Computed values

Within DFT-r2SCAN, BaAu₂As₂ in C2/m is found to have a shortest Au–As distance of 2.51 Å and a shortest Ba–Au distance of 3.34 Å.

Within DFT-r2SCAN, CaLaON in Pbcm is found to have a shortest Ca–O distance of 2.27 Å and a shortest La–N distance of 2.42 Å.

Within r²SCAN+rVV10, KNa₃Cl₄ in Cmmm is found to have a shortest Na–Cl distance of 2.77 Å and a shortest K–Cl distance of 2.99 Å.

ThNbC₂ in Pnma was studied in DFT-r2SCAN, where its shortest Nb–C distance equals 2.19 Å and its shortest Th–C distance equals 2.60 Å.

RbLi₂PuI₆ in R3 was studied in r²SCAN+rVV10, where its shortest Li–I distance equals 2.96 Å, its shortest Pu–I distance equals 3.10 Å and its shortest Rb–I distance equals 3.47 Å.

Within r²SCAN+rVV10, NaBaBi in P-62m is found to have a shortest Na–Bi distance of 3.29 Å and a shortest Ba–Bi distance of 3.60 Å.

Within DFT-r2SCAN, NaAuS₂ in P2₁/c is found to have a shortest Au–S distance of 2.35 Å and a shortest Na–S distance of 2.84 Å.

BaZnIn₂Ge in Imm2 was studied in DFT-r2SCAN, where its shortest In–Ge distance equals 2.71 Å, its shortest Zn–In distance equals 2.81 Å and its shortest Ba–Ge distance equals 3.63 Å.

Within r²SCAN+rVV10, Rb₂NbBr₈ in C2/m is found to have a shortest Nb–Br distance of 2.52 Å, a shortest Br–Br bond length of 2.91 Å and a shortest Rb–Br distance of 3.24 Å.

Within DFT-r2SCAN, KNpF₆ in P-31c is found to have a shortest Np–F distance of 2.07 Å and a shortest K–F distance of 2.64 Å.

Within r²SCAN+U, RaCoP2O7 in P-1 is found to have a shortest P–O distance of 1.49 Å, a shortest Co–O distance of 2.00 Å and a shortest Ra–O distance of 2.81 Å.

Within r²SCAN+U+rVV10, RbAgCoCl6 in C2 is found to have a shortest Co–Cl distance of 2.43 Å, a shortest Ag–Cl distance of 2.49 Å and a shortest Rb–Cl distance of 3.22 Å.

Ta₄FeCu in P4/mcc was studied in DFT-r2SCAN, where its shortest Cu–Cu bond length equals 2.43 Å, its shortest Fe–Fe bond length equals 2.43 Å and its shortest Ta–Fe distance equals 2.61 Å.

Cs₄VTe₄ in P4₂/nmc was studied in r²SCAN+rVV10, where its shortest V–Te distance equals 2.57 Å and its shortest Cs–Te distance equals 3.87 Å.

Ca₆In₅N in R-3c was studied in DFT-r2SCAN, where its shortest Ca–N distance equals 2.48 Å and its shortest In–In bond length equals 3.02 Å.

Na₂PtH₂F₈ in C2/m was studied in DFT-r2SCAN, where its shortest H–F distance equals 0.96 Å, its shortest Pt–F distance equals 1.94 Å and its shortest Na–F distance equals 2.34 Å.

Within r²SCAN+rVV10, Cs₄AgAuP₂ in C2/m is found to have a shortest Au–P distance of 2.41 Å, a shortest Ag–P distance of 2.44 Å and a shortest Cs–P distance of 3.64 Å.

Zr2Ni2Bi in P4/mbm was studied in DFT-r2SCAN, where its shortest Ni–Ni bond length equals 2.42 Å, its shortest Zr–Ni distance equals 2.73 Å and its shortest Ni–Bi distance equals 2.76 Å.

CaPtAl₉ in P6₃/mmc was studied in DFT-r2SCAN, where its shortest Pt–Al distance equals 2.56 Å and its shortest Ca–Al distance equals 3.35 Å.

Within DFT-r2SCAN, Zr6RhIn in R-3 is found to have a shortest Zr–Zr bond length of 2.75 Å, a shortest Zr–Rh distance of 2.78 Å and a shortest Zr–In distance of 3.14 Å.

Within r²SCAN+U, Mn₂OF₃ in Imma is found to have a shortest Mn–O distance of 1.90 Å and a shortest Mn–F distance of 2.01 Å.

K₃CuCl₅ in Ibam was studied in r²SCAN+rVV10, where its shortest Cu–Cl distance equals 2.23 Å and its shortest K–Cl distance equals 3.03 Å.

Within DFT-r2SCAN, zirconium monosulfide in P6₃/mmc is found to have a shortest Zr–S distance of 2.64 Å.

La2FeIr3P4 in P-4m2 was studied in DFT-r2SCAN, where its shortest Ir–P distance equals 2.36 Å, its shortest Fe–P distance equals 2.44 Å and its shortest La–P distance equals 3.12 Å.